First-principles data

| formula | case | theory | remark | result |
|---|---|---|---|---|
| amorphous InGaZnO$_{4}$ with a low mass density of 5.24 g cm⁻³ | O atom (bonded to 1 In and 2 Zn at 1.91 to 2.01 Å), no defects, quench #6 | r²SCAN with semicore states | such values missed their lab check; a learned potential made the glass; the sign means little, as η is near 1 | C_Q (e²qQ/h) of ¹⁷O -4.63 MHz |
| a-GaZnO (Ga:Zn = 5:1) | O atom (bonded to 2 Ga and 1 Zn; 3.17 Å from the defect) at an O vacancy holding two H (charge +2; as one H on metal and a hydroxyl; the missing O was bonded to 2 Ga and 2 Zn; nearest metals Ga at 1.8 Å, Zn at 2.2 Å, Ga at 2.3 Å, Zn at 2.5 Å and Ga at 3.2 Å) | HSE06 on r²SCAN geometries | such values missed their lab check; a learned potential made the glass | C_Q (e²qQ/h) of ¹⁷O 6.03 MHz |
| amorphous oxide with a metal composition of In:Ga:Zn = 2:3:1 | O atom (bonded to 1 In and 2 Ga; 3.92 Å from the defect) at interstitial H (charge +1; as a hydroxyl; nearest metals Ga at 2.4 Å, Ga at 2.5 Å, Ga at 2.8 Å, Ga at 2.8 Å and In at 3.2 Å) | LAK on r²SCAN geometries | such values missed their lab check; a learned potential made the glass | C_Q (e²qQ/h) of ¹⁷O 4.56 MHz |
| a-InZnO (In:Zn = 1:3) | O atom (bonded to 3 Zn at 1.88 to 1.96 Å), no defects, quench #1 | r²SCAN with semicore states | such values missed their lab check; a learned potential made the glass; the sign means little, as η is near 1 | C_Q (e²qQ/h) of ¹⁷O -3.75 MHz |
| Ga$_{2}$O$_{3}$ (amorphous) | O atom (bonded to 3 Ga at 1.87 to 1.98 Å), no defects, quench #3 | r²SCAN with semicore states | such values missed their lab check; a learned potential made the glass | C_Q (e²qQ/h) of ¹⁷O 4.91 MHz |
| amorphous In-Ga oxide (In:Ga = 2:1) | O atom (bonded to 4 In; 3.21 Å from the defect) at an O vacancy (charge 0; the missing O was bonded to 4 In; nearest metals In at 1.9 Å, In at 2.1 Å, In at 2.2 Å, In at 2.6 Å and In at 3.6 Å) | LAK on r²SCAN geometries | such values missed their lab check; a learned potential made the glass; it may ionize in a larger cell; the sign means little, as η is near 1 | C_Q (e²qQ/h) of ¹⁷O 1.64 MHz |
| amorphous oxide with a metal composition of In:Ga:Zn = 3:2:1 | O atom (bonded to 1 In and 2 Ga; 3.13 Å from the defect) at an O vacancy (charge 0; the missing O was bonded to 2 In and 1 Ga; nearest metals In at 1.8 Å, In at 2.3 Å, Ga at 2.6 Å, Ga at 3.0 Å and Ga at 3.3 Å) | DFT (r2SCAN) | such values missed their lab check; a learned potential made the glass; it may ionize in a larger cell | C_Q (e²qQ/h) of ¹⁷O 5.91 MHz; asymmetry parameter η of the electric field gradient tensor 0.33 |
| a-InZnO (In:Zn = 1:2) | O atom (bonded to 3 In and 1 Zn at 2.04 to 2.33 Å), no defects, quench #2 | LAK on r²SCAN geometries | such values missed their lab check; a learned potential made the glass | C_Q (e²qQ/h) of ¹⁷O -0.76 MHz |